Simulation summary

When an O atom (bonded to 2 Ga and 1 Zn at 1.85 to 1.94 Å) in amorphous phase of InGaZnO₄ (270 K/ps quench) (defect-free, quenched sample 6) is calculated with r2SCAN (remark: such values missed their lab check; a learned potential made the glass), the NQCC C_Q for ¹⁷O is 5.09 MHz and the quadrupole asymmetry parameter η is 0.37.